First-principles data

At the PBE level, ordered Sn0.25Si0.25Ge0.5 (P3m1, no. 156) (+3.6% [1-100] uniaxial strain) shows an a-axis lattice constant of 4.274 angstrom, a unit-cell edge length c of 13.66 angstrom, a density of 4.596 g/cc, an average nearest-neighbor distance of 2.512 angstrom, a minimum first-shell distance around Ge of 2.442 angstrom and a maximum distance from Ge to its first-shell neighbors of 2.686 angstrom.
At the PET-OMat-S (machine-learned potential) level, ordered K0.5Li0.5Te0.25Se0.75 (P3m1, no. 156) (at p = 0.5 GPa) shows a mean atomic volume of 29 Å³ per atom.
At the PET-OMat-S (machine-learned potential) level, Pb3S2Se (P-3m1) (-2% biaxial strain in the (0001) plane) shows a mean atomic volume of 27 Å³ per atom.
At the PW91 level, intermetallic Ni2Cu5 (C2/m, no. 12) ((001)-plane biaxial strain: -1%) shows a near-Fermi-level density of states (DOS, window half-width ≈ 0.2 eV) of 0.585 states/eV per atom, an elastic strain energy of 1.465 meV per atom and an average in-plane stress (σxx + σyy)/2 (tensile > 0) of -2.110 GPa.
According to SCAN, the hafnium tantalum molybdenum carbide HfTaMoC3 (P-3m1, no. 164) (at p = 20 GPa) has a near-Fermi-level density of states (DOS, window half-width ≈ 0.4 eV) of 0.314 states/eV per atom.
According to LDA, InGaN2 (P3m1) (+1.5% uniaxial strain along [1-100]) has a lowest q = 0 optical phonon frequency ν_opt (minus sign if imaginary) of 102.0 1/cm.
According to PBEsol, a free-standing 2D crystal of Al6Se5S (in-plane strain: +2%, biaxial) has an E_vac − E_CBM of 4.0 eV.
According to PET-OMAD-S (machine-learned potential), a sheet of Ga2SeS (+3% biaxial strain in its plane) has an elastic strain energy of 14.51 meV per atom and a mean in-plane stress (σxx + σyy)/2 (negative in compression) of 2.555 N/m.
According to MS2, PbReSe4 (P3m1) (at 1.5 GPa) has a net spin moment of 0.1 μB per atom.
According to r²SCAN, ordered PbZr0.5Ti0.5O3 (Pmm2, no. 25) ((010)-plane biaxial strain: +0.5%) has a mean atomic volume of 14 Å³ per atom.
According to PBE, ZnSiN2 (R-3m, no. 166) (ε_biax = -3% in the (0001) plane, all other strains zero) has a computed Eg^dir of 3.144 eV.
At the rev-vdW-DF2 level, GeS (F-43m) shows a computed Eg of 0.0 eV. Measurements on GeS (B16, Pnma) find a band gap of 1.77 eV.